DFT results

- Cd4SSe2Te in R3m, F_i^{×}, relative to the pure elements, supercell of 48 atoms: r2SCAN+D3(BJ) ΔEf -2.19 eV
- HgRhF6 in R-3, Vac_Hg^{×}, relative to the pure elements, supercell of 32 atoms: r2SCAN+rVV10 ΔEf 3.15 eV
- Ga5AlSb6 in Pm, Al_i^{×}, relative to the pure elements, supercell of 24 atoms: optB88-vdW (remark: doubtful: it includes the strain energy of another functional's geometry) ΔEf 1.63 eV
- Ga8P5Sb3 in R3, Vac_P^{×} (site 1 of 3), relative to the pure elements, supercell of 32 atoms: hybrid DFT (HSE06) (remark: doubtful: it includes the strain energy of another functional's geometry) ΔEf 1.73 eV
- Zn3GaO4 in I-42m, H_i^{×}, relative to the pure elements, supercell of 32 atoms: hybrid DFT (HSE06) (remark: doubtful: it includes the strain energy of another functional's geometry) ΔEf 0.17 eV
- Fe2NiGa in F-43m, neutral Ga-on-Ni antisite, 32-atom cell, from the pure elements: DFT (r2SCAN) (remark: doubtful: it includes the strain energy of another functional's geometry) ΔEf 1.05 eV
- ScPbIO6 in P312, H_i^{×}, relative to the pure elements, supercell of 27 atoms: hybrid DFT (HSE06) (remark: doubtful: it includes the strain energy of another functional's geometry) ΔEf -0.10 eV
- TaPt2S3Se3 in P3m1, neutral Ta vacancy, 36-atom cell, from the pure elements: DFT-LDA (remark: doubtful: it includes the strain energy of another functional's geometry) ΔEf 3.38 eV
- CaCdI4 in C2/m, O_i^{×}, relative to the pure elements, supercell of 36 atoms: rVV10 ΔEf -0.76 eV
- CdZn3Te4 in R3m, Cu_i^{×}, relative to the pure elements, supercell of 32 atoms: DFT (r2SCAN) ΔEf 2.21 eV
- Mg2Ir5ZnB2 in P4/mbm, B_Mg^{×}, relative to the pure elements, supercell of 40 atoms: DFT (r2SCAN) (remark: doubtful) ΔEf 3.15 eV
- La2PtAu3Al4 in P-4m2, Au_La^{×}, relative to the pure elements, supercell of 30 atoms: DFT (PBEsol) ΔEf 3.30 eV